crystal; space group; case; method; remark; result
intermetallic CrIr2Rh; Ama2; (100) surface plane, 8.5-Å-thick slab; LDA; doubtful; work function 5.62 eV
Cu2AlTeSe2; Cmc2_1; (110) surface plane, 11.9-Å-thick slab; r²SCAN; -; "mean distance to the nearest neighbour 2.395 Å; distance between the film's outermost nuclei 10.61 Å; shortest distance between two atoms 2.301 Å"